Computed values

Compound; Space group; System; Functional; Remark; Result
NiAs-type titanium monoselenide; -; Cr_Ti, 1/18 substitution; HSE06; -; "cell spin magnetic moment 0.086 μB; largest local magnetic moment (spin contribution) 3.969 μB"
RuCuAl; F-43m; Mo substituting for Ru, 25% Mo; TM; doubtful: the moment doesn't fit the electron count, so bands are partly filled on this k-mesh; "cell spin magnetic moment 1.851 μB; largest local magnetic moment (spin contribution) 0.614 μB"
Co8Pd; I4/mmm; Ru substituting for Co (next to 10 Co and 2 Pd), 1 in 24; r²SCAN; doubtful; cell spin magnetic moment 44.88 μB
tetragonal AgAlHg2Te4; I-42m, tetragonal; Au_Hg, 1/8 substitution; r²SCAN; doubtful; "cell spin magnetic moment 0.249 μB; largest local magnetic moment (spin contribution) 0.037 μB"
wolframite-type nickel molybdate; P2/c, monoclinic; Ir_Ni, 1/4 substitution; mBEEF; not the ground state; "cell spin magnetic moment 5 μB; largest local magnetic moment (spin contribution) 1.600 μB"
Mg7BiTe8; P-4m2; far pair; r²SCAN; -; "cell spin magnetic moment 2 μB; largest local magnetic moment (spin contribution) 0.412 μB"
2H-molybdenum diselenide; P63/mmc, hexagonal; Pd_Mo, 1/8 substitution; PBEsol; doubtful; cell spin magnetic moment 0.000 μB
Sr2HfTiO6; C2/m; V substituting for Ti, 1 in 4; PBEsol; -; "cell spin magnetic moment 1 μB; largest local magnetic moment (spin contribution) 0.751 μB"
monoclinic CdGeO4Zn; Cm, monoclinic; N_O (site 4 of 8), doped with 12.5% nitrogen; r²SCAN-L; -; "cell spin magnetic moment 1 μB; largest local magnetic moment (spin contribution) 0.466 μB"
Mg2Cd4HgSe7; R3m; neutral Mg vacancy (site 2 of 2), 42-atom cell; r²SCAN+D4; doubtful: the moment doesn't fit the electron count, so bands are partly filled on this k-mesh; "cell spin magnetic moment 1.598 μB; largest local magnetic moment (spin contribution) 0.279 μB"
cubic SrTiO3; Pm-3m; Re substituting for Sr, 1 in 8; r²SCAN; doubtful: the cell's symmetry or starting geometry may have kept it from a lower structure; "cell spin magnetic moment 5 μB; largest local magnetic moment (spin contribution) 4.104 μB"
Sc2ZnVO6; P1; N substituting for O (site 3 of 6), 1 in 18; vdW-DF-C09; -; "cell spin magnetic moment 2 μB; largest local magnetic moment (spin contribution) 0.888 μB"
Be2Cd2Zn3S7; Cm; In substituting for Cd (site 2 of 2), 1 in 6; r²SCAN; -; "cell spin magnetic moment 1 μB; largest local magnetic moment (spin contribution) 0.246 μB"
tetragonal GeO4Ti; I41md, tetragonal; V_Ti^{×}, simulation box of 48 atoms; r²SCAN+D3(BJ); doubtful: the moment doesn't fit the electron count, so bands are partly filled on this k-mesh; "cell spin magnetic moment 2.942 μB; largest local magnetic moment (spin contribution) 0.768 μB"
cristobalite-type germania; P41212, tetragonal; H_O, 1/16 substitution; PBEsol; -; "cell spin magnetic moment 1 μB; largest local magnetic moment (spin contribution) 0.102 μB"
orthorhombic CaO4Sn2; Imma, orthorhombic; As_Sn (2-fold site), doped with 25% arsenic; mTASK; -; "cell spin magnetic moment 1 μB; largest local magnetic moment (spin contribution) 0.428 μB"